{"compound": "amorphous SiO2 with 4.1 OH per nm²", "system": "reaction O-H* + RuO4 → O-RuO3(OH)*, 1.45 nm² cell", "method": "ωB97M-V//r2SCAN+rVV10", "remark": "r2SCAN+rVV10 missed its lab check on barriers; its electronic state is in doubt; one patch of a glass that a learned potential made; the slab has a lower form", "ETS − EIS, with the adsorbed state as initial state (IS) [eV]": 1.59, "TS energy relative to separated reactants [eV]": 0.97}